Simulation summary

amorphous Al40Si30Y30 oxynitride with 23% N / r2SCAN with HSE06's shift (remark: a learned potential made the glass) / computed Tauc gap: 4.92 eV / n at 633 nm: 1.829
Sb0.4S0.31Se0.22As0.07 glass / r2SCAN with HSE06's shift (remark: a learned potential made the glass; this method failed a lab check: Tauc gap, between like materials) / computed Tauc gap: 1.31 eV
La0.95Hf0.05Ox glass / r2SCAN with HSE06's shift (remark: a learned potential made the glass) / computed Tauc gap: 4.84 eV / n at 633 nm: 2.100
Nb0.62Bi0.38O2.12 glass / r2SCAN with HSE06's shift (remark: a learned potential made the glass) / computed Tauc gap: 3.80 eV / n at 633 nm: 2.281
silicon aluminum oxynitride glass (Si0.91Al0.09O0.602N0.902) / r2SCAN with HSE06's shift (remark: a learned potential made the glass) / computed Tauc gap: 5.08 eV / n at 633 nm: 1.851
Hf0.52Si0.28Ba0.2O1.8 glass / r2SCAN with HSE06's shift (remark: a learned potential made the glass) / computed Tauc gap: 5.83 eV / n at 633 nm: 1.847
silicon zirconium oxynitride glass (Si0.76Zr0.24O1.333N0.444) / r2SCAN with HSE06's shift (remark: a learned potential made the glass) / computed Tauc gap: 4.25 eV / n at 633 nm: 1.789
Se0.55Ge0.36Ga0.09 glass / r2SCAN with HSE06's shift (remark: a learned potential made the glass; this method failed a lab check: Tauc gap, between like materials) / computed Tauc gap: 1.27 eV
Ta0.52Bi0.48O2.02 glass / r2SCAN with HSE06's shift (remark: a learned potential made the glass) / computed Tauc gap: 3.90 eV / n at 633 nm: 2.259
silicon boron oxynitride glass (Si0.79B0.21O0.517N0.919) / r2SCAN with HSE06's shift (remark: a learned potential made the glass) / computed Tauc gap: 4.81 eV / n at 633 nm: 1.831
Se0.57Sb0.28Si0.1S0.05 glass / r2SCAN with HSE06's shift (remark: a learned potential made the glass; this method failed a lab check: Tauc gap, between like materials) / computed Tauc gap: 1.74 eV